First-principles data

## MgIn2Te4 (magnesium indium telluride) (space group I-4, #82)
derived from a search for surface states (r2SCAN+rVV10) results
remark: may differ on a face or cut of like energy
surface-to-bulk band gap ratio (semilocal DFT): 71 %